transition-state theory on ωB97M-V//r2SCAN+rVV10 run on methylated amorphous SiO2 (a model of SiOCH), with 2.8 Si-CH3 and 1.4 OH per nm², reaction O-H* + PH2(tBu) → O-PH(tBu)* + H2 (PH2(tBu) = (tert-butyl)phosphine), 1.45 nm² cell, gas at 10 Pa (remark: r2SCAN+rVV10 missed its lab check on sticking probabilities; one patch of a glass that a learned potential made; the slab may have a lower form; with estimated vibrations) finished: log10(net TOF / s⁻¹) at 150 °C, without competing reactions = -29.8, log10(net TOF / s⁻¹) at 250 °C, without competing reactions = -24.4, log10(net TOF / s⁻¹) at 350 °C, without competing reactions = -20.7, log10(net TOF / s⁻¹) at 450 °C, without competing reactions = -18.0
r2SCAN ΔSCF run on amorphous InGaZnO4 of low density (4.75 g/cm³), Ga atom (neighbours O at 1.92, 1.94, 1.99 and 1.99 Å; H at 1.66 Å; nearest metal Zn at 2.71 Å; 1.66 Å from the defect) at an O vacancy holding one H (charge -1; as H on metal; the missing O was bonded to 1 In, 1 Ga and 2 Zn; nearest metals Zn at 1.7 Å, Ga at 2.0 Å, Zn at 2.3 Å, In at 2.5 Å and Zn at 3.2 Å) (remark: not checked against measurements; a learned potential made the glass; it may ionize in a larger cell; metals trap two of the electrons, and in HSE06 such forms are almost never as stable as charge +1; without the cell's charged background, about 0.2 eV higher per unit of positive charge) finished: XPS chemical shift ΔE_b of the Ga 2p level relative to its mean in the defect-free film = -0.17 eV